{"formula": "H adatom on clean Ni(100)", "case": "adsorbate density 1.04 nm^-2", "xc": "r2SCAN+rVV10", "minimum H-Ni distance between adsorbate H and surface Ni [Å]": 1.83}
{"formula": "atomic H adsorbed on Al/Ni-terminated NiAl(110) precovered with 4.3 I per nm²", "case": "0.94 nm² cell", "xc": "rev-vdW-DF2", "nearest surface Ni distance from adsorbate H [Å]": 1.69, "nearest surface Al distance from adsorbate H [Å]": 1.90}